Calculated properties

GaSe (F-43m) / HSE06 hybrid DFT (remark: doubtful: it includes the strain energy of another functional's geometry) / energy of formation -0.20 eV/atom; vs experiment: GaSe (phase not stated): formation enthalpy = -35 kcal/mol (298 K, combustion calorimetry)
orthorhombic Cu2HgSe2SiTe2 (Ama2) / HSE06 hybrid DFT (remark: doubtful: it includes the strain energy of another functional's geometry) / energy of formation -0.28 eV/atom
monoclinic Ag3Br3Cs2I2 (C2/m) / DFT-LDA / energy of formation -1.19 eV/atom
trigonal Ge2Si7Sn3 (P3m1) / HSE06 hybrid DFT (remark: doubtful: it includes the strain energy of another functional's geometry) / energy of formation 0.13 eV/atom
trigonal Cd5S5SnTe (P3m1) / HSE06 hybrid DFT (remark: doubtful: it includes the strain energy of another functional's geometry) / energy of formation -0.46 eV/atom
monoclinic AlGaS2 (Cm) / DFT-LDA (remark: doubtful: it includes the strain energy of another functional's geometry) / energy of formation -0.85 eV/atom
monoclinic C4NbTaV2 (C2/m) / RPA@r²SCAN / energy of formation -0.57 eV/atom
orthorhombic FeIr2V (Pmmm) / DFT-LDA (remark: doubtful: it includes the strain energy of another functional's geometry) / energy of formation -0.27 eV/atom
tetragonal NbPt6Sn (P4/mmm) / SCAN+rVV10 / energy of formation -0.57 eV/atom
rhombohedral Co9HfZr2 (R-3m) / DFT (PBEsol) / energy of formation -0.29 eV/atom
IrNiCu5 (Cm) / HSE06 hybrid DFT (remark: doubtful: it includes the strain energy of another functional's geometry) / energy of formation 0.12 eV/atom
tetragonal Cl4Cs2I2W (I4/mmm) / DFT-LDA / energy of formation -1.42 eV/atom
trigonal PtS6Se2Zr3 (P3m1) / rev-vdW-DF2 / energy of formation -1.33 eV/atom
SrRhO6Br (P312) / DFT (PBEsol) (remark: doubtful: two programs disagree under PBEsol) / energy of formation -0.99 eV/atom
rhombohedral CaCdCl6In2 (R3) / r2SCAN meta-GGA / energy of formation -1.58 eV/atom
Mn4FePt3 (Pmmm) / BEEF-vdW (remark: doubtful: it includes the strain energy of another functional's geometry) / energy of formation -0.18 eV/atom
Al2Te2S3 (C2/m) / r²SCAN+D3(BJ) / energy of formation -0.65 eV/atom
orthorhombic Cu3In2 (Fddd) / AM05 (remark: doubtful: it includes the strain energy of another functional's geometry) / energy of formation 0.22 eV/atom
TlAsH4 (C2) / HSE06 hybrid DFT (remark: doubtful: it includes the strain energy of another functional's geometry) / energy of formation 0.29 eV/atom
tetragonal Cu2Pt9Ti (I4/mmm), I4/mmm ordering, 67% unlike pairs / r2SCAN meta-GGA / energy of formation -0.40 eV/atom
tetragonal NbO4Sc (P-4m2) / DFT (PBEsol) / energy of formation -3.06 eV/atom
BaIrAlO6 (P-31c) / GAM / energy of formation -1.41 eV/atom
rhombohedral AlIn3N5Sc (R3m) / DFT (PBEsol) / energy of formation -0.55 eV/atom
rhombohedral BiCuO2 (R-3m) / GAM / energy of formation -0.79 eV/atom
tetragonal CrGa5Y (P4/mmm), ferromagnetic configuration / r2SCAN meta-GGA / energy of formation -0.36 eV/atom
tetragonal NbSbTe (P4/nmm) / PET-OMat-S (machine-learned potential) / energy of formation -0.04 eV/atom
tetragonal AgBr7Rb2 (I4/mmm) / HSE06 hybrid DFT / energy of formation -0.87 eV/atom
tetragonal ClCsK2O (P4/mbm) / GAM / energy of formation -1.24 eV/atom
orthorhombic CoTa (Immm) / HSE06 hybrid DFT / energy of formation 0.10 eV/atom
triclinic C50H56F4N4O2 (P-1) / rVV10 / energy of formation -0.19 eV/atom
hexagonal CaPt3Si2 (P6/mmm) / rMS-RPBEl / energy of formation -0.88 eV/atom
orthorhombic Co5Fe (Cmmm) / DFT (PBEsol) / energy of formation 0.02 eV/atom